Calculated properties

| Crystal | Symmetry | Case | Theory | Remark | Result |
|---|---|---|---|---|---|
| the transition state of the gas-phase reaction HfCpCl3 + cyclo[NHSiH2NHSiH2] → Hf(NHSiH2NHSiH2Cl)CpCl2 | - | singlet path; second reactant: a molecular model of a silazane ring of two Si; surface modeled: silicon nitride | ωB97X-D3(BJ) | - | Si-Cl distance (forming bond) 2.18 Å; Si-Cl Mayer bond order (forming bond) 0.81 |
| β-gallium(III) oxide | C2/m | Te_O, on the O site with 3 Ga neighbours at a mean 1.91 Å, net spin 0 μB at charge +2 and 1 μB at charge +1 | HISS | a lower electronic state was found; one charge is never the lowest (negative U); one vibration describes it poorly; the host also self-traps holes; such values missed their lab check | emission width at 0 K (hole capture at charge +1) 0.42 eV |
| 4H-SiC | P63mc | Co migration by the interstitial mechanism, path: the lowest for long-range travel within one plane, charge +1 | HSE06 | not checked against measurements | migration barrier 2.27 eV; migration volume (positive if pressure raises the barrier) 6.1 Å³ |
| LaSn | Cmcm | r2SCAN structure, axes c < a < b | HSE06 | - | ballistic conductance per area (across the (001) plane) 0.529 ×10¹⁵ S/m²; ballistic conductance per area (across the (100) plane) 0.141 ×10¹⁵ S/m²; ballistic conductance per area (across the (010) plane) 0.236 ×10¹⁵ S/m²; ballistic conductance per area (across the (110) plane) 0.157 ×10¹⁵ S/m²; ballistic conductance per area (across the (101) plane) 0.397 ×10¹⁵ S/m²; ballistic conductance per area (across the (011) plane) 0.499 ×10¹⁵ S/m² |
| titanium disilicide | Fddd | Re_Ti, with a the shortest axis and c the longest | r2SCAN | not checked against measurements | formation energy relative to that of Re's most stable site (extreme Ti-rich limit, where a native defect costs no energy) 0.00 eV; formation energy relative to that of Re's most stable site (extreme Si-rich limit, where a native defect costs no energy) 0.00 eV; formation energy relative to that of Re's most stable site (chemical potentials midway between their two extremes) 0.00 eV |
| TaO2 | I41/a | - | rev-vdW-DF2 | - | energy of a P42/mnm structure above this one 0.021 eV/atom |
| aqueous reaction Al(OH)2(H2O)-OSi(OH)3 + H3PO4 (Al–O cleavage, Al silicate cluster model) | - | 3 further explicit waters, etchant at 1 mol/L, a path on which the metal first binds the new group | ωB97M-V/SMD//B3LYP-D4 | this method missed its lab check; includes the metal's uptake of water; the metal may hold too few waters; forms with a further bridge, which can be much lower, were left out | electronic energy of the third intermediate relative to the separated reactants (with the bond whole and a new group other than water on the metal) -107.9 kJ/mol; electronic energy of the fourth transition state relative to the separated reactants (Al-O breaks) -90.9 kJ/mol; electronic energy of the product complex relative to the separated reactants -99.8 kJ/mol |
| a-SiO2 with an OH site density of 4.1 sites/nm² | - | reaction [C2H3O2]* + Ru(acac)3 → acac* + [C2H3O2]Ru(acac)2 (Ru(acac)3 = tris(acetylacetonato)ruthenium) at a full inhibitor layer of acetic acid (bound by AcOH + OH* → C2H3O2* + H2O; 3.4 per nm²), 1.45 nm² cell | r2SCAN+rVV10 | not checked against measurements; crowded by its periodic images; from a constrained structure, not a true saddle; one patch of a glass that a learned potential made; the slab has a lower form | activation barrier (from the adsorbed state) 2.36 eV |
| hydroxylated monoclinic ZrO2(-111), with 4.5 bridging OH per nm² | - | bis(cyclopentadienyl)ruthenium adsorbed, 1.33 nm² cell | rev-vdW-DF2//r2SCAN+rVV10 | not checked against measurements | molecular adsorption energy (negative if bound) -0.71 eV |
| the aqueous cleavage of the Al-O bond of Al(OH)2(H2O)-OAl(OH)2(H2O) (a cluster model of Al2O3) by NH3 | - | 3 further explicit waters, etchant at 1 mol/L, a path on which the metal first binds the new group | PBE0-D3(BJ)/SMD//B3LYP-D4 | this method missed its lab check; includes the metal's uptake of water; the metal may hold too few waters; forms with a further bridge, which can be much lower, were left out | Gibbs energy of the reactant complex relative to the separated reactants (25 °C) -33.7 kJ/mol; Gibbs energy of the first transition state relative to the separated reactants (Al-N forms, 25 °C) 9.0 kJ/mol; Gibbs energy of the intermediate relative to the separated reactants (with the bond whole and a new group other than water on the metal, 25 °C) -17.2 kJ/mol; Gibbs energy of the second transition state relative to the separated reactants (Al-O breaks, 25 °C) 19.8 kJ/mol; Gibbs energy of the product complex relative to the separated reactants (25 °C) 1.2 kJ/mol |
| a-InGaO (In:Ga = 3:1) | - | O atom (neighbours In at 2.13 Å (which has 5 O), In at 2.16 Å (6 O), In at 2.22 Å (5 O), In at 2.31 Å (6 O)), defect-free, quenched sample 3, 1 eV broadening, energy scale calibrated to ZnO's measured peak | r2SCAN with a full core hole | such values missed their lab check; a learned potential made the glass | onset of the O K-edge absorption (where the cross-section reaches 0.25 Mb) 531.68 eV; centroid of the O K-edge absorption (over 528 to 548 eV) 538.18 eV; peak energy of the O K-edge absorption (1st of 4 peaks) 533.3 eV; peak energy of the O K-edge absorption (2nd of 4 peaks) 536.0 eV; peak energy of the O K-edge absorption (3rd of 4 peaks) 539.1 eV; peak energy of the O K-edge absorption (4th of 4 peaks) 546.2 eV |
| a-InZnO (In:Zn = 1:2) | - | O atom (bonded to 3 In and 1 Zn; 3.27 Å from the defect) at an O vacancy (charge +2; the missing O was bonded to 4 In; nearest metals In at 2.1 Å, In at 2.2 Å, In at 2.4 Å, In at 2.8 Å and Zn at 3.0 Å) | r2SCAN | not checked against measurements; a learned potential made the glass; includes a lasting rearrangement of the glass; without the cell's charged background, about 0.2 eV higher per unit of positive charge; with the core hole its sign may differ | initial-state O 1s binding-energy shift (relative to its element's mean in the defect-free film) 0.70 eV; initial-state O 1s binding-energy shift (relative to the same atom without the defect) 0.51 eV |